Crystal, Symmetry, System, Functional, Remark, Result
hexagonal Ni3Sn, -, "Zn-for-Sn substitution, sublattice concentration 1/6", PBEsol, "doubtful: the average over energy may be far from the value at the Fermi level itself, and can even change the other way", "near-Fermi-level density of states (DOS, window half-width ≈ 0.4 eV) 0.988 states/eV per atom"
KBC4N4, "I41/a, tetragonal", "neutral C self-interstitial, supercell size: 40 atoms", r2SCAN, -, maximum host-atom displacement Δr_max 1.558 Å
InSb-IV, Cmcm, -, MS0, doubtful, "near-Fermi-level density of states (DOS, window half-width ≈ 0.4 eV) 0.357 states/eV per atom"
Fe2CoNi, "Pmmm, orthorhombic", -, PBEsol, -, length of lattice vector a 2.475 Å; lattice parameter b 3.487 Å; unit-cell parameter c 4.986 Å; density ρ 8.849 g/cc; ⟨d_NN⟩ 2.472 Å; min. internuclear distance 2.472 Å
NaLiTe, "P4/nmm, tetragonal", -, WC, -, conduction-band effective mass 0.20 mₑ
BaPdCuGa, "R3m, rhombohedral", -, r2SCAN, -, "near-Fermi-level density of states (DOS, window half-width ≈ 0.2 eV) 0.584 states/eV per atom; average v_F 5.277 10⁵ m/s"
Sc3AgIn2, "P4/mmm, tetragonal", "neutral missing Sc atom (12-fold site), supercell size: 24 atoms", r2SCAN, -, "near-Fermi-level density of states (DOS, window half-width ≈ 0.4 eV) 0.782 states/eV per atom"
Sc4SiTe3(100) surface, "I4/mmm, tetragonal", 5.7 Å thick layer, GAM, doubtful: it includes the strain energy of another functional's geometry, specific surface energy 0.18 J m⁻²
Nb3W3Mo2, Immm, -, optPBE-vdW, -, "near-Fermi-level density of states (DOS, window half-width ≈ 0.2 eV) 0.494 states/eV per atom"
CaAgAsO4, I-4, -, r2SCAN, -, orientationally averaged effective hole mass (harmonic average) 4.787 mₑ
InAlB4N6, "P3m1, trigonal", "Ge-for-B substitution (site 1 of 4), 8.33% Ge substitution", r2SCAN, -, length of lattice vector a 2.818 Å; unit-cell parameter c 14.51 Å; average distance from the dopant site to its nearest neighbor 1.760 Å; relative change in volume per atom 3.296 %
Au2Cu3InSn6, "R-3, rhombohedral", "neutral missing Cu atom (next to 1 Au, 1 In and 6 Sn), 24-atom host supercell, chemical potentials taken from the elemental phases", rev-vdW-DF2, doubtful: it includes the strain energy of another functional's geometry, ΔE_f -0.27 eV
Rb5NaO2Te, "P4/mmm, tetragonal", "neutral missing Te atom, supercell size: 36 atoms", r2SCAN, -, average outward displacement of the defect's nearest neighbors 0.135 Å; maximum host-atom displacement Δr_max 0.139 Å
TiTaAlC, "P-6m2, hexagonal", "N-for-C substitution, sublattice concentration 1/8", PBEsol, -, substitution energy -1.46 eV
half-Heusler ZrPdGe, F-43m, -, PBEsol, without LO-TO splitting, highest Γ-point phonon frequency 219 cm^-1
MgTlF3, Pm-3m, "Cd substituting for Tl, 1 in 8", HSE06, -, theoretical largest energy gap near the Fermi level 2.256 eV; theoretical energy of the lowest unoccupied state relative to the highest occupied state 1.356 eV; total spin moment m_s of the cell 1 μB; maximum atom-resolved spin moment 0.523 μB
La3In2(010) surface, "Immm, orthorhombic", 3.7 Å thick layer, mBEEF, -, "near-Fermi-level density of states (DOS, window half-width ≈ 0.2 eV) 1.835 states/eV per atom"
CrAl3(0001) surface, "P63/mmc, hexagonal", 4.5 Å thick layer, PBEsol+DMFT, -, largest long-lived d-shell local moment in the paramagnetic state 2.917 μB; largest instantaneous d-electron local moment 3.305 μB
CrZn4, "I4/m, tetragonal", -, r²SCAN+rVV10, -, magnetic moment per atom 0.76 μB/atom
FrKCl2, "R-3m, rhombohedral", -, r²SCAN+D3(BJ), -, volume per atom 36.9 Å^3/atom
Pd2In(010) surface, "Pnma, orthorhombic", 6.3 Å thick layer, HSE06, doubtful: it includes the strain energy of another functional's geometry, specific surface energy 1.26 J m⁻²
G-phase Ti6Ni7Al16, -, "Fe-for-Ni substitution (site 1 of 2), sublattice concentration 1/7", r2SCAN, -, length of lattice vector a 11.72 Å; ⟨d⟩ from the doped site to its 8 NNs 2.390 Å; relative change in volume per atom -0.321 %
Mg5La4Y, "P4/mmm, tetragonal", -, PET-OMat-S (machine-learned potential), -, volume per atom 30.4 Å^3/atom
In2CuAu3Sn3, "P3m1, trigonal", "Mg-for-In substitution (4-fold site), sublattice concentration 1/8", HSE06, -, "near-Fermi-level density of states (DOS, window half-width ≈ 0.4 eV) 0.303 states/eV per atom"